Calculated properties

Within PBEsol, randomly distributed substitutional Ti on Al sites in nickel monoaluminide (Pm3̄m, no. 221) (concentration 24% on the aluminum sublattice, 11.8 per 100 sites overall) is found to have an RMS atomic displacement from lattice sites of 0.04 Å and a largest principal strain against the equal-volume perfect lattice in any cell, good to 2 points of 0.2 %.
Within PBEsol, randomly distributed substitutional Ta on Al sites in ruthenium monoaluminide (Pm3̄m, no. 221) (concentration 24% on the aluminum sublattice, 11.8 per 100 sites overall) is found to have an RMS atomic displacement from lattice sites of 0.04 Å and a largest principal strain against the equal-volume perfect lattice in any cell, good to 2 points of 0.1 %.